Simulation summary

| Crystal | Symmetry | Case | Functional | Result |
|---|---|---|---|---|
| tetragonal CsN3 | I4/mcm | temperature: 300 | Boltzmann equation in r²SCAN | mean width of the phonons, as a share of their frequency, at 300 K by the Boltzmann equation in r2SCAN 57.96 % |
| Fe3Ni | R-3m | (11-20) surface | DFT (r2SCAN) | surface energy 2.47 J/m² |
| Na6Fe3(PO4)4 | I-43d | - | HSE06, on the structure from r²SCAN+U | electronic permittivity 2.43 |
| orthorhombic AlVO4 | Cmcm, No. 63 | - | DD-RSH-CAM | calculated band gap 6.46 eV |
| Mg2HgTe3 | P61 | - | DFT (r2SCAN) | shear modulus 13 GPa; Young's modulus 35 GPa |
| triclinic Ag2BeSiO4 | P1, No. 1 | temperature: 300 | Boltzmann equation in the hybrid HSE06 | mean lattice thermal conductivity in HSE06 at 300 K 2.19 W/(m K); lattice thermal conductivity in its worst direction at 300 K by the Boltzmann equation in HSE06 2.03 W/(m K); ratio of the best direction's lattice thermal conductivity to the worst's at 300 K by the Boltzmann equation in HSE06 1.16; mean width of the phonons, as a share of their frequency, in HSE06 at 300 K 3.8 %; share of the lattice thermal conductivity that is tunnelling between modes at 300 K by the Boltzmann equation in HSE06 29.94 % |
| tetragonal YNi4Zn8 | I4/mmm, No. 139 | - | r²SCAN, harmonic | top of the phonon spectrum by r2SCAN 308 cm⁻¹; lowest phonon among the waves that double the cell (negative if imaginary) by r2SCAN 54 cm⁻¹; ratio of the lowest phonon gap's upper edge to its lower (1 if there is no gap) by r2SCAN 1; harmonic heat capacity per volume at 298 K by r2SCAN 2.86 MJ/(m³·K) |
| tetragonal PdAl2O4 | I-42d, No. 122 | - | DFT (r2SCAN) | density 4.06 g/cm³; energy above competing phases 186 meV/atom; cohesive energy 5.58 eV/atom |
| rhombohedral Na2TiMoO6 | R3, No. 146 | - | DFT (r2SCAN) | calculated least direct gap 2.51 eV |
| Au2Cd3 | P-3m1 | (01-11) surface | r²SCAN+rVV10 | surface energy 0.87 J/m² |
| Si5Se6 | F-43m | - | DFT (r2SCAN) | net magnetic moment 0.00 μB per atom |
| orthorhombic In4Bi3 | Cmcm, No. 63 | (001) slab | r²SCAN+rVV10 | surface energy 0.50 J/m² |